{"compound": "slab model of the monoclinic Hf₀.₅Zr₀.₅O₂ (-111) surface (P21/c, free-standing, 6 cation layers)", "system": "Hf and Zr in alternate planes, with 2 H2O taken up on each face, doped with 1 Ti for Hf per 44 Å² cell, dopants in the middle layers", "method": "LDA on r2SCAN+rVV10 geometries", "remark": "not checked against measurements", "energy of solution of rutile TiO₂ with formation of monoclinic HfO₂ [eV per Ti]": 0.345}